| Compound | Symmetry | System | Method | Result |
|---|---|---|---|---|
| NiAs-type TiSe | P63/mmc | (11-20) surface, 8.4 Å film | WC | density of states N(E) averaged over approximately E$_{F}$ ± 0.2 eV 0.891 states/eV per atom |
| CoCu3Al6 | P3m1 | (11-20) surface, 8.1 Å film | HISS | density of states N(E) averaged over approximately E$_{F}$ ± 0.2 eV 0.209 states/eV per atom |
| Sr2AgGe2 | C2/m | (001) surface, 9.8 Å film | HSE06 | density of states N(E) averaged over approximately E$_{F}$ ± 0.2 eV 0.537 states/eV per atom |
| VPt | #123 | - | BEEF-vdW | density of states N(E) averaged over approximately E$_{F}$ ± 0.2 eV 0.772 states/eV per atom; ⟨v$_{F}$⟩ 4.212 10⁵ m/s |